Computed values

At the Stillinger-Weber (force field) level, Cd₅ZnS₆ (P3m1, trigonal) shows a V/N of 23.9 Å3/atom.
According to r2SCAN, CsBa₂O₆At (R3̄, rhombohedral) has a static k value of 11.5.
At the SevenNet-l3i5+D3(BJ) (machine-learned potential) level, K2CaIBr3 (Cm) shows a transverse elastic wave velocity in the polycrystal of 1.633 km/s and a Debye temperature derived from elastic moduli of 167.1 K.
According to r2SCAN, Ba₂CoAgC (P4/mmm, tetragonal) (at 3 GPa) has a DOS near E_F (about ±0.2 eV) of 0.532 states/eV per atom.
At the GFN1-xTB (tight binding) level, Ti (P6/mmm) (remark: without LO-TO splitting) shows a highest-frequency Γ mode without LO–TO splitting of 281 1/cm.
At the HISS+SOC level, In₃GaSeS₃ (Pm, monoclinic) (remark: without LO-TO splitting) shows a highest-frequency Γ mode without LO–TO splitting of 369 1/cm.
According to SCAN, Ba₂MgCd₃Sb₄ (C222, orthorhombic) (remark: doubtful: it includes the strain energy of another functional's geometry) has an energy of mixing ΔE_mix (reference states: BaMg₂Sb₂ and BaCd₂Sb₂, both in space group I4/mmm) of -6.849 meV per atom.
At the r²SCAN+D3(BJ) level, HfZrPtS6 (P3m1) (+2.25% biaxial strain in the (0001) plane, other dimensions held) shows a ⟨d_NN⟩ of 2.515 angstrom, a smallest first-neighbour distance of hafnium of 2.555 angstrom and a maximum first-shell Hf–neighbour separation r_max of 2.556 angstrom.